Relaxed structures from a DFT study of Au on Si's site next to Bi on Si's site in Si (Fd-3m)

They can include metastable forms and reference structures, such as a clean host or a free molecule. Learned potentials proposed many of the starting structures, and made any amorphous part.

A periodic cell (AuBiSi254, charge +1, net moment 1 μB), relaxed in HSE06:
256
Lattice="-10.8781 10.8781 10.8781 10.8781 -10.8781 10.8781 10.8781 10.8781 -10.8781" pbc="T T T"
Si 8.168 10.872 -8.159
Si 10.842 8.168 -8.097
Si 9.49 6.791 -6.755
Si 6.802 9.517 -6.797
Si 9.515 12.236 -6.793
Si 14.959 6.766 -6.731
Si 12.205 9.521 -6.731
Si 10.875 5.437 -5.418
Si 16.327 5.408 -5.394
Si 8.137 8.163 -5.411
Si 5.439 10.879 -5.44
Si 10.847 10.888 -5.394
Si 8.153 13.6 -5.437
Si 9.513 4.075 -4.067
Si 6.783 6.797 -4.064
Si 12.235 6.796 -4.06
Si 4.079 9.519 -4.08
Si 6.794 12.242 -4.076
Si 14.958 4.057 -4.049
Si 9.496 9.52 -4.049
Si 10.879 2.716 -2.714
Si 16.324 2.701 -2.703
Si 8.154 5.44 -2.714
Si 13.6 5.434 -2.708
Si 5.428 8.161 -2.711
Si 10.872 8.161 -2.708
Si 2.721 10.88 -2.721
Si 8.14 10.886 -2.703
Si 5.426 13.605 -2.723
Si 4.056 17.656 -1.563
Si 9.518 1.357 -1.358
Si 1.362 4.076 -1.36
Si 6.795 4.08 -1.358
Si 12.238 4.075 -1.354
Si 17.696 4.057 -1.355
Si 4.072 6.797 -1.358
Si 9.514 6.799 -1.354
Si 1.371 9.521 -1.351
Si 6.786 9.52 -1.351
Si 4.075 12.241 -1.36
Si 9.496 12.257 -1.355
Si 6.755 14.997 -1.364
Au 2.444 18.762 -0.168
Si 5.556 0.117 -0.096
Si 2.724 2.722 0.004
Si 8.179 2.74 -0.002
Si 13.599 2.713 0
Si 19.064 2.689 0.002
Si 0.004 5.435 0.003
Si 5.434 5.439 -0.002
Si 10.884 5.445 -0.001
Si 2.72 8.158 0.005
Si 8.151 8.16 0
Si 0.005 10.88 0.001
Si 5.43 10.883 0.004
Si 2.713 13.599 -0.003
Si 8.128 13.625 0.002
Si 5.36 16.386 -0.001
Si 0.068 21.678 -0.001
Si 9.523 -1.361 1.365
Si 17.685 1.35 1.359
Si 1.345 1.373 1.357
Si 6.836 1.397 1.38
Si 12.238 1.352 1.355
Si 4.078 4.085 1.365
Si 9.53 4.091 1.359
Si 14.961 4.072 1.355
Si 1.361 6.797 1.361
Si 6.791 6.799 1.355
Si 12.24 6.802 1.356
Si -1.353 9.519 1.356
Si 4.074 9.521 1.36
Si 9.51 9.523 1.355
Si 1.36 12.24 1.364
Si 6.788 12.247 1.359
Si 4.06 14.967 1.359
Si -1.351 20.378 1.359
Si 1.231 17.548 1.519
Si 10.878 -2.723 2.726
Si 16.319 -2.718 2.721
Si 8.17 -0.003 2.728
Si 13.596 -0.011 2.711
Si -0.017 2.728 2.721
Si 5.436 2.731 2.728
Si 10.877 2.712 2.709
Si 16.321 2.712 2.713
Si 2.716 5.44 2.726
Si 8.151 5.438 2.709
Si 13.598 5.434 2.708
Si 0.005 8.16 2.716
Si 5.427 8.157 2.711
Si 10.872 8.16 2.708
Si 2.72 10.88 2.721
Si 8.151 10.883 2.713
Si 0.002 13.598 2.723
Si 5.432 13.608 2.719
Si -2.719 16.32 2.723
Si 2.728 16.282 2.781
Si 5.6 -2.828 2.911
Si 2.611 0.161 2.911
Si 9.517 -4.081 4.084
Si 14.956 -4.075 4.077
Si 12.238 -1.361 4.082
Si 14.96 1.342 4.061
Si 9.524 1.362 4.085
Si 1.358 4.078 4.084
Si 6.801 4.085 4.085
Si 12.237 4.069 4.059
Si -1.353 6.796 4.068
Si 4.077 6.8 4.082
Si 9.507 6.799 4.059
Si 1.364 9.518 4.077
Si 6.781 9.522 4.061
Si -1.359 12.237 4.079
Si 4.077 12.241 4.081
Si 1.351 14.93 4.124
Si -4.081 14.959 4.079
Si 6.796 14.955 4.085
Si 6.865 -1.34 4.164
Si 4.099 1.427 4.165
Si 16.316 -5.432 5.433
Si 13.598 -2.72 5.44
Si 10.881 -0.002 5.444
Si 8.157 2.719 5.441
Si 13.59 2.692 5.405
Si -0.005 5.441 5.441
Si 5.436 5.443 5.444
Si 10.862 5.424 5.402
Si 16.314 5.436 5.422
Si -2.709 8.163 5.418
Si 2.719 8.159 5.44
Si 8.131 8.152 5.405
Si 13.594 8.155 5.409
Si 0.007 10.877 5.433
Si 5.439 10.878 5.438
Si 10.875 10.875 5.422
Si -2.716 13.601 5.435
Si 8.161 13.593 5.441
Si 2.723 -2.716 5.472
Si 8.202 -2.726 5.493
Si 5.443 0.004 5.475
Si 2.713 2.764 5.493
Si 2.724 13.577 5.467
Si 14.958 4.04 6.744
Si 12.221 6.783 6.741
Si 9.479 9.519 6.744
Si 6.808 -4.085 6.82
Si 12.238 -4.08 6.799
Si 4.081 -1.357 6.826
Si 9.548 -1.357 6.832
Si 1.353 1.37 6.82
Si 6.806 1.368 6.817
Si 12.239 1.359 6.797
Si -1.368 4.082 6.802
Si 4.081 4.11 6.832
Si 9.519 4.08 6.795
Si -4.066 6.795 6.766
Si 1.358 6.8 6.799
Si 6.798 6.801 6.797
Si -1.35 9.515 6.784
Si 4.079 9.518 6.798
Si -4.079 12.239 6.788
Si 1.357 12.223 6.814
Si 6.802 12.233 6.802
Si 13.568 5.386 8.07
Si 10.825 8.129 8.07
Si -5.422 8.19 8.097
Si -2.702 10.882 8.134
Si -5.436 13.616 8.134
Si 8.169 -5.449 8.171
Si 13.596 -5.441 8.157
Si 5.445 -2.724 8.173
Si 10.898 -2.723 8.178
Si 2.714 0.007 8.173
Si 8.165 0 8.169
Si -0.011 2.731 8.171
Si 5.438 2.727 8.169
Si 10.877 2.72 8.156
Si 8.159 5.438 8.156
Si -2.732 5.45 8.159
Si 2.716 5.459 8.178
Si -0.002 8.158 8.157
Si 5.44 8.16 8.157
Si 2.721 10.868 8.167
Si 8.165 10.865 8.155
Si 12.216 9.496 9.315
Si 4.085 -4.087 9.525
Si 9.526 -4.082 9.524
Si 1.352 -1.354 9.525
Si 6.804 -1.36 9.525
Si 4.079 1.365 9.525
Si 9.522 1.362 9.522
Si 1.356 4.088 9.524
Si 6.8 4.083 9.522
Si 12.237 4.079 9.514
Si -1.364 6.801 9.518
Si 4.082 6.811 9.527
Si 9.517 6.798 9.514
Si -4.054 9.514 9.489
Si 1.358 9.511 9.521
Si 6.801 9.515 9.518
Si 4.081 12.226 9.527
Si 9.558 12.195 9.514
Si -6.804 12.264 9.488
Si 5.451 -5.453 10.879
Si 2.72 -2.719 10.877
Si 8.165 -2.721 10.879
Si -0.015 0.013 10.879
Si 5.436 -0.003 10.877
Si 2.717 2.726 10.879
Si 8.145 2.707 10.876
Si -0.005 5.444 10.881
Si 5.441 5.445 10.879
Si 10.854 5.415 10.878
Si -2.718 8.164 10.882
Si 2.719 8.16 10.883
Si 8.159 8.153 10.876
Si 0 10.874 10.876
Si 5.443 10.87 10.882
Si 9.513 -6.796 12.235
Si 6.801 -4.08 12.232
Si 4.078 -1.36 12.233
Si 1.358 1.362 12.232
Si 6.792 1.353 12.237
Si -1.358 4.075 12.235
Si 4.079 4.086 12.234
Si 9.495 4.056 12.245
Si -4.067 6.785 12.235
Si 1.357 6.801 12.239
Si 6.8 6.8 12.242
Si 4.081 9.513 12.238
Bi -6.854 9.464 12.278
Si 8.156 -5.438 13.593
Si 5.441 -2.72 13.586
Si 2.719 0.002 13.586
Si 8.166 0.002 13.588
Si 0.001 2.717 13.593
Si 5.441 2.728 13.588
Si -2.712 5.423 13.6
Si 2.72 5.444 13.594
Si 6.8 -6.802 14.948
Si 4.081 -4.083 14.939
Si 1.356 -1.357 14.939
Si 6.807 -1.36 14.938
Si -1.364 1.362 14.948
Si 4.079 1.369 14.938
Si 1.356 4.086 14.946
Si 5.453 0.014 16.281
Si 2.724 2.73 16.296
Si 0.001 5.435 16.319
Si 4.09 -1.349 17.616
Si 1.356 1.374 17.644
Si -1.357 4.072 17.68
Si 4.075 4.09 17.662
Si 2.75 0.018 18.975
Si 0.01 2.708 19.037

A periodic cell (AuBiSi254), relaxed in HSE06:
256
Lattice="-10.8781 10.8781 10.8781 10.8781 -10.8781 10.8781 10.8781 10.8781 -10.8781" pbc="T T T"
Si 10.764 8.18 -8.048
Si 14.949 6.783 -6.771
Si 9.509 12.237 -6.794
Si 9.446 6.793 -6.727
Si 12.197 9.522 -6.742
Si 10.868 5.443 -5.428
Si 16.313 5.424 -5.42
Si 8.106 8.161 -5.39
Si 10.847 10.888 -5.4
Si 8.153 13.601 -5.437
Si 9.514 4.078 -4.072
Si 14.957 4.068 -4.066
Si 12.233 6.8 -4.071
Si 4.072 9.523 -4.071
Si 9.492 9.518 -4.053
Si 6.794 12.242 -4.075
Si 6.763 6.795 -4.047
Si 10.884 2.724 -2.72
Si 2.716 5.43 -2.715
Si 8.15 5.438 -2.713
Si 13.6 5.44 -2.716
Si 5.417 8.162 -2.699
Si 10.87 8.159 -2.713
Si 2.718 10.889 -2.713
Si 8.142 10.884 -2.704
Si 5.434 13.609 -2.723
Si 9.531 1.364 -1.362
Si 14.954 1.355 -1.357
Si 1.361 4.064 -1.356
Si 6.795 4.073 -1.357
Si 12.24 4.084 -1.358
Si 17.686 4.064 -1.357
Si 4.068 6.794 -1.351
Si 9.511 6.8 -1.355
Si 12.231 9.518 -1.355
Si 4.076 12.254 -1.357
Si 1.364 15 -1.353
Si 1.371 9.526 -1.346
Si 6.784 9.524 -1.348
Au 2.499 18.599 -0.217
Si 5.583 0.115 -0.085
Si 2.723 2.705 0.006
Si 8.192 2.747 0
Si 13.597 2.72 -0.001
Si 19.048 2.696 0.001
Si 0.002 5.43 -0.001
Si 5.435 5.434 0
Si 10.887 5.452 -0.001
Si 2.723 8.16 0.006
Si 8.15 8.162 0.002
Si 13.597 8.157 -0.001
Si 0.004 10.889 0.001
Si 5.431 10.892 0.005
Si 10.87 10.882 0.001
Si 2.712 13.621 -0.005
Si 0.026 21.683 0.019
Si 4.054 15.014 1.337
Si 9.533 -1.361 1.364
Si 20.363 -1.365 1.38
Si 1.34 1.361 1.362
Si 6.856 1.401 1.375
Si 12.24 1.358 1.357
Si 17.667 1.36 1.359
Si 4.079 4.074 1.362
Si 9.537 4.098 1.36
Si 14.955 4.08 1.357
Si 1.366 6.794 1.351
Si 6.791 6.798 1.357
Si 12.239 6.807 1.36
Si -1.354 9.523 1.355
Si 4.076 9.526 1.359
Si 9.507 9.525 1.359
Si 1.36 12.254 1.359
Si 6.786 12.26 1.36
Si 1.111 17.689 1.454
Si 10.883 -2.723 2.73
Si 16.309 -2.72 2.724
Si 8.181 0 2.729
Si 13.595 -0.012 2.711
Si 19.015 0.006 2.729
Si -0.017 2.723 2.719
Si 5.44 2.72 2.724
Si 10.881 2.719 2.714
Si 16.312 2.72 2.715
Si 2.717 5.434 2.718
Si 8.153 5.439 2.713
Si 13.596 5.441 2.715
Si 0.018 8.162 2.7
Si 5.428 8.16 2.711
Si 10.87 8.163 2.715
Si 2.722 10.892 2.714
Si 8.147 10.889 2.717
Si -0.006 13.608 2.718
Si 5.419 13.638 2.703
Si 2.68 16.38 2.689
Si 5.61 -2.808 2.894
Si 2.631 0.114 2.867
Si -1.331 6.795 4.046
Si 9.524 -4.085 4.087
Si 14.951 -4.078 4.083
Si 12.239 -1.358 4.087
Si 17.662 -1.36 4.091
Si 14.955 1.343 4.061
Si 4.092 1.401 4.14
Si 9.529 1.365 4.087
Si 1.36 4.073 4.078
Si 6.799 4.08 4.082
Si 12.238 4.075 4.068
Si 4.074 6.798 4.075
Si 9.509 6.799 4.068
Si 1.369 9.524 4.068
Si 6.781 9.524 4.064
Si 12.235 9.516 4.074
Si -1.358 12.242 4.077
Si 9.517 12.235 4.082
Si 4.077 12.26 4.069
Si 1.354 14.983 4.07
Si 6.877 -1.343 4.16
Si 16.306 -5.438 5.442
Si 13.595 -2.72 5.447
Si 16.308 0.004 5.445
Si 8.159 2.72 5.442
Si 13.595 2.694 5.407
Si 0.003 5.438 5.433
Si 5.43 5.439 5.437
Si 10.869 5.432 5.419
Si -2.674 8.161 5.39
Si 2.719 8.162 5.433
Si 8.13 8.153 5.413
Si 13.596 8.153 5.426
Si 0.013 10.884 5.426
Si 5.434 10.889 5.43
Si 10.875 10.866 5.441
Si -2.72 13.601 5.436
Si 2.715 13.613 5.432
Si 8.157 13.595 5.44
Si 2.719 -2.714 5.456
Si 8.209 -2.725 5.493
Si 5.446 0 5.465
Si 10.885 0.004 5.452
Si 2.716 2.747 5.476
Si 14.956 4.041 6.748
Si -4.01 6.793 6.729
Si 6.804 -4.085 6.807
Si 12.238 -4.084 6.806
Si 4.081 -1.361 6.816
Si 9.552 -1.357 6.835
Si 1.355 1.365 6.814
Si 6.804 1.365 6.813
Si 12.238 1.372 6.806
Si -1.356 4.078 6.797
Si 4.077 4.099 6.821
Si 9.516 4.084 6.799
Si 1.362 6.8 6.794
Si 6.785 6.799 6.792
Si 12.233 6.781 6.769
Si -1.336 9.518 6.775
Si 4.076 9.525 6.791
Si 9.481 9.508 6.764
Si -4.077 12.237 6.792
Si 1.362 12.246 6.791
Si 6.799 12.235 6.8
Si -5.331 8.181 8.047
Si 13.616 5.411 8.089
Si 10.817 8.113 8.1
Si -2.683 10.887 8.13
Si -5.442 13.601 8.144
Si 8.165 -5.45 8.164
Si 5.447 -2.723 8.167
Si 10.899 -2.721 8.183
Si 2.714 0 8.167
Si 8.169 0.004 8.168
Si -0.003 2.725 8.168
Si 5.431 2.719 8.165
Si 10.886 2.744 8.169
Si -2.711 5.443 8.151
Si 8.136 5.433 8.152
Si 2.716 5.452 8.17
Si 0.004 8.159 8.153
Si 5.432 8.163 8.153
Si -8.142 10.807 8.185
Si 2.718 10.882 8.153
Si 8.158 10.866 8.158
Si 5.44 13.587 8.166
Si -6.709 6.813 9.271
Si 12.169 9.417 9.449
Si 4.084 -4.083 9.521
Si 9.523 -4.084 9.521
Si 6.804 -1.358 9.522
Si -1.371 1.368 9.523
Si 4.074 1.358 9.523
Si 9.523 1.372 9.521
Si -4.093 4.106 9.515
Si 1.359 4.084 9.523
Si 6.786 4.075 9.521
Si -1.354 6.8 9.516
Si 4.077 6.807 9.522
Si 9.487 6.781 9.517
Si -4.026 9.523 9.48
Si 1.362 9.518 9.514
Si 6.791 9.516 9.518
Si -6.799 12.239 9.501
Si 9.538 12.197 9.528
Si -5.474 5.503 10.841
Si 5.446 -5.447 10.878
Si 8.164 -2.72 10.878
Si 5.427 -0.012 10.878
Si -2.731 2.736 10.876
Si 2.716 2.72 10.881
Si 8.123 2.694 10.878
Si 0.001 5.44 10.883
Si 5.432 5.441 10.879
Si 10.805 5.411 10.901
Si -2.705 8.164 10.88
Si 2.716 8.157 10.88
Si 8.143 8.153 10.879
Si 0.006 10.878 10.875
Si 5.433 10.874 10.879
Si 9.511 -6.8 12.233
Si 6.8 -4.078 12.234
Si 4.074 -1.367 12.237
Si 6.778 1.343 12.238
Si 1.36 1.355 12.237
Si 9.465 4.041 12.239
Si -1.349 4.068 12.24
Si 4.074 4.081 12.238
Si -4.054 6.783 12.233
Si 1.36 6.796 12.245
Si 6.788 6.797 12.244
Bi -6.84 9.418 12.2
Si 4.076 9.512 12.235
Si 8.158 -5.438 13.589
Si 5.441 -2.72 13.592
Si 2.717 -0.004 13.594
Si 8.162 0.004 13.59
Si 0.004 2.709 13.601
Si 5.432 2.72 13.595
Si -2.703 5.424 13.596
Si 2.717 5.432 13.607
Si 8.144 5.436 13.606
Si 6.8 -6.8 14.948
Si 4.083 -4.082 14.949
Si 6.808 -1.36 14.945
Si 4.076 1.36 14.949
Si -4.082 4.083 14.957
Si 1.36 4.065 14.969
Si 6.787 4.078 14.961
Si 5.444 -5.442 16.305
Si 5.446 0.006 16.297
Si 2.718 2.697 16.33
Si 0.003 5.428 16.326
Si 4.097 -1.365 17.645
Si 1.366 1.32 17.698
Si -1.355 4.063 17.685
Si 4.072 4.078 17.672
Si 0.008 2.692 19.047

A periodic cell (AuBiSi254, charge -1, net moment 1 μB), relaxed in HSE06:
256
Lattice="-10.8781 10.8781 10.8781 10.8781 -10.8781 10.8781 10.8781 10.8781 -10.8781" pbc="T T T"
Si 9.51 9.516 -9.51
Si 10.804 8.158 -8.09
Si 6.793 9.518 -6.794
Si 12.199 9.521 -6.761
Si 9.512 12.238 -6.797
Si 9.469 6.799 -6.749
Si 10.872 5.438 -5.436
Si 16.311 5.424 -5.425
Si 8.12 8.156 -5.404
Si 10.853 10.882 -5.41
Si 8.155 13.599 -5.439
Si 9.516 4.079 -4.076
Si 6.772 6.798 -4.056
Si 12.235 6.798 -4.079
Si 4.074 9.522 -4.076
Si 9.497 9.516 -4.061
Si 6.795 12.238 -4.077
Si 10.882 2.722 -2.72
Si 2.717 5.435 -2.718
Si 8.155 5.441 -2.717
Si 13.599 5.439 -2.721
Si 5.422 8.162 -2.705
Si 10.875 8.158 -2.718
Si 2.719 10.886 -2.717
Si 8.148 10.879 -2.709
Si 5.438 13.603 -2.725
Si 9.526 1.364 -1.363
Si 14.957 1.354 -1.356
Si 20.398 1.351 -1.351
Si 1.36 4.071 -1.359
Si 6.799 4.079 -1.36
Si 12.241 4.083 -1.36
Si 17.674 4.078 -1.359
Si 4.071 6.797 -1.354
Si 9.516 6.801 -1.358
Si 1.366 9.524 -1.352
Si 6.788 9.522 -1.351
Si 12.237 9.515 -1.359
Si 9.521 12.232 -1.357
Si 4.077 12.25 -1.359
Si 1.364 14.991 -1.355
Au 2.425 18.587 -0.294
Si 5.571 0.121 -0.085
Si 2.722 2.713 0.003
Si 8.191 2.75 -0.001
Si 13.598 2.72 -0.001
Si 19.033 2.717 -0.003
Si 0 5.435 -0.002
Si 5.438 5.438 -0.001
Si 10.889 5.452 -0.001
Si 2.721 8.161 0.002
Si 8.155 8.161 0.001
Si 13.597 8.156 -0.001
Si 0.002 10.886 0
Si 5.433 10.888 0.002
Si 10.88 10.874 0.001
Si 2.714 13.615 -0.005
Si 0.006 21.733 -0.002
Si 4.061 15 1.342
Si 9.525 -1.361 1.36
Si 1.332 1.377 1.363
Si 6.85 1.405 1.367
Si 12.239 1.358 1.357
Si 17.673 1.36 1.359
Si 4.079 4.079 1.36
Si 9.539 4.1 1.359
Si 14.955 4.081 1.359
Si 1.365 6.797 1.352
Si 6.796 6.799 1.359
Si 12.241 6.805 1.362
Si -1.357 9.522 1.356
Si 4.075 9.524 1.357
Si 9.513 9.522 1.361
Si 1.36 12.25 1.358
Si 6.791 12.251 1.36
Si 1.175 17.632 1.452
Si 10.88 -2.722 2.724
Si 16.316 -2.72 2.718
Si 8.171 0 2.723
Si 13.596 -0.015 2.705
Si 19.029 0 2.719
Si -0.02 2.735 2.719
Si 5.44 2.725 2.722
Si 10.881 2.721 2.716
Si 16.315 2.718 2.715
Si 2.718 5.438 2.719
Si 8.159 5.441 2.717
Si 13.597 5.44 2.72
Si 0.014 8.162 2.704
Si 5.43 8.16 2.711
Si 10.874 8.162 2.72
Si 2.721 10.888 2.714
Si 8.151 10.885 2.718
Si -0.007 13.603 2.719
Si 5.422 13.625 2.703
Si 2.677 16.336 2.713
Si 5.567 -2.801 2.848
Si 2.633 0.121 2.852
Si 14.954 -4.075 4.076
Si 6.85 -1.352 4.131
Si 12.238 -1.36 4.081
Si 14.956 1.337 4.056
Si 4.086 1.405 4.132
Si 9.524 1.363 4.083
Si 1.359 4.079 4.08
Si 6.8 4.082 4.082
Si 12.237 4.076 4.075
Si -1.338 6.798 4.053
Si 4.078 6.799 4.077
Si 9.515 6.798 4.077
Si -4.076 9.518 4.074
Si 1.368 9.522 4.07
Si 6.784 9.52 4.065
Si 12.237 9.516 4.082
Si -1.358 12.238 4.077
Si 9.519 12.234 4.082
Si 4.079 12.251 4.072
Si 1.361 14.955 4.088
Si 6.795 14.958 4.077
Si 4.068 17.652 4.098
Si 16.31 -5.434 5.435
Si 2.719 -2.716 5.443
Si 13.596 -2.719 5.442
Si 10.882 0.002 5.446
Si 16.313 -0.001 5.439
Si 8.161 2.722 5.443
Si 13.597 2.685 5.402
Si 0.002 5.441 5.436
Si 5.436 5.441 5.44
Si 10.88 5.44 5.435
Si 16.32 5.433 5.434
Si -2.686 8.156 5.401
Si 2.72 8.161 5.436
Si 8.135 8.157 5.417
Si 13.596 8.154 5.44
Si 0.01 10.879 5.429
Si 5.436 10.885 5.432
Si 10.875 10.872 5.444
Si -2.72 13.599 5.436
Si 2.714 13.591 5.446
Si 8.156 13.596 5.437
Si 8.192 -2.722 5.474
Si 5.442 0 5.453
Si 2.718 2.75 5.473
Si 14.95 4.032 6.748
Si -4.03 6.799 6.75
Si 6.8 -4.084 6.801
Si 12.238 -4.081 6.801
Si 4.078 -1.361 6.806
Si 9.54 -1.36 6.822
Si 1.356 1.364 6.807
Si 6.802 1.363 6.805
Si 12.237 1.366 6.801
Si -1.357 4.079 6.797
Si 4.078 4.1 6.82
Si 9.52 4.083 6.802
Si 1.361 6.801 6.797
Si 6.796 6.798 6.796
Si 12.242 6.788 6.798
Si -6.791 9.516 6.791
Si -1.342 9.516 6.778
Si 4.08 9.522 6.795
Si 9.491 9.504 6.772
Si -4.079 12.238 6.793
Si 1.361 12.232 6.803
Si 6.801 12.234 6.801
Si 4.078 14.943 6.809
Si 13.629 5.399 8.1
Si 10.845 8.149 8.127
Si -5.372 8.159 8.085
Si -2.692 10.882 8.134
Si -5.44 13.613 8.14
Si 8.16 -5.443 8.16
Si 5.442 -2.722 8.161
Si 10.892 -2.72 8.174
Si 2.716 0 8.162
Si 8.164 0.002 8.163
Si -0.001 2.722 8.164
Si 5.435 2.721 8.162
Si 10.888 2.736 8.169
Si -2.717 5.438 8.153
Si 8.154 5.44 8.161
Si 2.717 5.452 8.171
Si 0 8.158 8.156
Si 5.439 8.162 8.155
Si -8.161 10.855 8.166
Si 2.719 10.874 8.161
Si 8.163 10.872 8.157
Si 5.439 13.589 8.164
Si -6.708 6.754 9.334
Si 4.08 -4.08 9.518
Si 9.52 -4.081 9.519
Si 6.8 -1.36 9.519
Si 4.076 1.358 9.52
Si 9.519 1.366 9.518
Si -4.071 4.077 9.521
Si 1.359 4.083 9.522
Si 6.794 4.076 9.519
Si -1.36 6.798 9.516
Si 4.081 6.805 9.522
Si 9.517 6.788 9.523
Si -4.042 9.521 9.481
Si 1.36 9.515 9.518
Si 6.801 9.516 9.518
Si 12.18 9.503 9.461
Si -6.797 12.255 9.491
Si -5.446 5.458 10.836
Si 5.438 -5.439 10.878
Si 8.16 -2.719 10.878
Si 5.424 -0.015 10.878
Si -2.713 2.713 10.874
Si 2.718 2.72 10.879
Si 8.121 2.685 10.878
Si -0.002 5.439 10.88
Si 5.439 5.44 10.878
Si 10.819 5.398 10.91
Si -2.716 8.163 10.878
Si 2.718 8.156 10.878
Si 8.158 8.154 10.877
Si 0.002 10.878 10.876
Si 5.439 10.874 10.877
Bi -6.904 9.414 12.133
Si 9.505 -6.791 12.233
Si 6.795 -4.075 12.236
Si 4.071 -1.368 12.239
Si 6.774 1.337 12.237
Si 1.362 1.354 12.238
Si 9.466 4.032 12.232
Si -1.35 4.065 12.237
Si 4.078 4.081 12.236
Si -4.062 6.774 12.228
Si 1.359 6.798 12.239
Si 6.799 6.797 12.24
Si 4.08 9.51 12.231
Si 8.154 -5.434 13.592
Si 5.437 -2.72 13.597
Si 2.718 -0.004 13.599
Si 8.157 -0.001 13.594
Si 0.005 2.711 13.598
Si 5.434 2.718 13.596
Si -2.706 5.424 13.592
Si 2.718 5.439 13.597
Si 8.153 5.433 13.601
Si 6.798 -6.798 14.952
Si 4.08 -4.081 14.958
Si 4.078 1.36 14.954
Si 1.36 4.078 14.955
Si 6.792 4.08 14.957
Si -1.358 6.794 14.959
Si 5.438 0 16.31
Si 2.715 2.717 16.314
Si 0.001 5.435 16.319
Si 1.368 1.351 17.679
Si -1.358 4.072 17.68
Si 4.074 4.087 17.664
Si 0.002 2.706 19.039
